DFT results

Ca3Zn2Ga (space group P4/mmm), +1% biaxial (100) strain at constant perpendicular cell length by r2SCAN meta-GGA → average nearest-neighbor distance 3.178 angstrom, min. Ga–1NN distance 3.183 angstrom, distance from gallium to the furthest atom in its first coordination sphere 3.183 angstrom
SrCuSn2Si (space group I4mm), using the SrPtSn2Si cell parameters by r2SCAN meta-GGA → average nearest-neighbor distance 2.720 angstrom, Cu-site bond distance averaged over the first neighbor shell 2.355 angstrom
W3MoSe8 (space group P-6m2), on the lattice of W3MoS8 by r2SCAN+rVV10 → average nearest-neighbor distance 2.496 angstrom, average nearest-neighbor distance at the 3-coordinate Se site 2.496 angstrom
MoMn2Al (space group Fm-3m), -4.5% biaxial (001) strain at constant perpendicular cell length by r2SCAN meta-GGA (remark: doubtful) → average nearest-neighbor distance 2.580 angstrom, min. Mn–1NN distance 2.580 angstrom, distance from manganese to the furthest atom in its first coordination sphere 2.580 angstrom
HfPt2SSe5 (space group P3m1), using the TiPt2SSe5 cell parameters by r2SCAN+D3(BJ) → average nearest-neighbor distance 2.523 angstrom, average nearest-neighbor distance at the 6-coordinate Hf site 2.640 angstrom
barium aluminum tantalate (space group Pmmm), using the Pb2AlTaO6 cell parameters by DFT (PBEsol) → average nearest-neighbor distance 2.099 angstrom, average nearest-neighbor distance at the 12-coordinate Ba site 2.784 angstrom
In2Ga2Al3As7 (space group R3m), using the In2Ga2Al3P7 cell parameters by r2SCAN meta-GGA → average nearest-neighbor distance 2.392 angstrom, average nearest-neighbor distance at the 4-coordinate As site 2.425 angstrom
V2In (space group I4/mmm), +3% [001] uniaxial strain, lateral dimensions fixed by r2SCAN meta-GGA → average nearest-neighbor distance 2.642 angstrom, min. In–1NN distance 2.933 angstrom, distance from indium to the furthest atom in its first coordination sphere 3.184 angstrom